DFT results

Q: What does r2SCAN+SOC give for TaNbPdS₆ [Cm, monoclinic] (remark: doubtful: it includes the strain energy of another functional's geometry)?
A: The ΔH_f is -0.99 eV atom⁻¹.

Q: What does HSE06 give for a slab cut parallel to the (100) plane of TaV₅C₄ (about 12 Å thick (on the ordered crystal's own axes))?
A: The work function is 4.48 eV.

Q: What does vdW-DF2 give for a hexagonal close-packed tin(11-20) slab (10.1 Å film)?
A: The work function is 4.28 eV.
When Sn (β, tetragonal, I41/amd) is measured, the work function is 4.38 eV (photoelectric).

Task: estimate the SOGGA result for BaIn₄Ge₂ [P4₂/mnm, tetragonal].
Answer: density of states within about 0.4 eV of the Fermi energy 0.475 states/eV per atom

Q: What does PET-OMAD-S (machine-learned potential) give for ordered BaSe₀.₇₅Te₀.₂₅ [I4/mmm, tetragonal]?
A: The modulus of rigidity (Hill average) is 19.03 GPa, the Hill-averaged Young's modulus is 48.50 GPa, the elastic constant C11 is 83.70 GPa, the elastic constant C12 is 11.46 GPa, the elastic constant C13 is 11.57 GPa and the elastic constant C33 is 85.34 GPa.

Q: What does HSE06 give for a BaIrP(010) slab [Cmce, orthorhombic] (7.7 Å film) (remark: doubtful)?
A: The computed VBM–CBM gap is 0.24 eV.

Q: What does r2SCAN give for BaPd₆Ge₄ [P-6m2, hexagonal]?
A: The lattice constant a is 7.275 Å and the unit-cell parameter c is 4.155 Å.

Q: What does r2SCAN give for Ca₂PdPt₅Al₄ [Cmmm, orthorhombic]?
A: The density is 9.964 g/cm³, the mean nearest-neighbour (NN) spacing is 2.646 Å, the lattice constant a is 5.600 Å, the b-axis lattice constant is 9.701 Å, the unit-cell parameter c is 7.792 Å and the average distance from Pt to its 8 nearest neighbors is 2.665 Å.

Task: estimate the HISS result for a Sc₄GeO₈(110) slab [C2/m, monoclinic] (8.9 Å film).
Answer: computed VBM–CBM gap 5.65 eV

Task: estimate the SCAN result for Cs₂KInF₄ [Cm, monoclinic] (remark: doubtful: it includes the strain energy of another functional's geometry).
Answer: E_mix (ref. Cs₃InF₄ and K₃InF₄, both R3m) 29.91 meV per atom

Task: estimate the r2SCAN result for a Sr₂Sn₂Bi(110) slab [Cmmm, orthorhombic] (4.4 Å film).
Answer: surface energy σ 0.62 J/m²

Q: What does HSE06 give for Sr_Cs in Cs₂Ge₃Te₅ [C2/m, monoclinic] (1 in 6)?
A: The computed E_gap (HOMO-LUMO) is 0.000 eV.

Q: What does rVV10 give for Hf_Pt (site 2 of 2) in VPt₃Te₈ [P-3m1, trigonal] (1 in 9)?
A: The density of states within about 0.4 eV of the Fermi energy is 0.540 states/eV per atom, the spin polarisation in the vicinity of the Fermi level is 38.52 %, the total spin moment m_s of the cell is 5.024 μ_B and the max. atomic spin moment m_s is 1.877 μ_B.

Task: estimate the HSE06+D3(BJ) result for neutral Fᵢ in Bi₃SbSe₃Te₃ [Cm, monoclinic] (30-atom cell).
Answer: computed widest gap in the density of states around E_F 0.561 eV and computed E_gap (HOMO-LUMO) 0.000 eV

Task: estimate the PBEsol result for Sn substituting for Al in ZrCu4Al [F-43m] (1 in 4).
Answer: energy of substitution 0.59 eV

Task: estimate the r2SCAN result for a Hg₃STe₂(010) slab [Imm2, orthorhombic] (20.1 Å film).
Answer: IP 5.07 eV